Computed values

The (11-20) surface of NiAs-type CoSb in P63/mmc (3.8 Å film) was studied in r2SCAN+rVV10, where its work function equals 4.68 eV. A (100) surface slab of LaBi₃ (about 9 Å thick ({110} on the underlying tetragonal axes), with Mg for the outermost Bi) was studied in DFT-HSE06, where its work function equals 3.39 eV. Within DFT-PBEsol, Ag₃Zn₃Al(0001) surface in P6₃/m, no. 176 (8.9 Å film) is found to have a work function of 4.61 eV. Fe₂HfSi₂(010) surface in Pbcm, no. 57 (3.5 Å film) was studied in DFT-r2SCAN (remark: doubtful), where its work function equals 4.33 eV. YGa₃(111) surface in Pm-3m, no. 221 (9.7 Å film) was studied in DFT-r2SCAN, where its work function equals 3.91 eV. Within DFT-PBEsol, BaPt₂Sb₂(110) surface in C2/m, no. 12 (9.5 Å film) is found to have a work function of 3.85 eV. Within TM, NiAs-type PdTe(10-10) surface (14.4 Å film) is found to have a work function of 4.83 eV. Within DFT-r2SCAN, the (001) surface of La3NiCu3 in C2/m (14.5 Å film) is found to have a work function of 2.96 eV.